Calculated properties

compound; space group; functional; result
tetragonal TiIr; -; r2SCAN, harmonic; "frequency of the lowest-lying optic mode at the Brillouin-zone centre (r²SCAN, imaginary taken as negative) 186 1/cm; max. phonon frequency at q = 0 (r2SCAN, without NAC) 199 1/cm; lowest phonon frequency at cell-doubling wave vectors from r2SCAN (negative values denote imaginary modes) -90 1/cm; r²SCAN minimum phonon frequency (negative if imaginary, otherwise set to 0) -90 1/cm; highest r2SCAN phonon frequency 352 1/cm"
CdV4O10; P-1; r2SCAN+U; formation energy per atom -2.26 eV/atom
B2 LuAu; -; DFT (r2SCAN); "shear modulus G 41 GPa; elastic modulus (E) 108 GPa"
SrPtIn6; P4/mmm; r2SCAN+rVV10; "shear modulus G 24 GPa; elastic modulus (E) 63 GPa"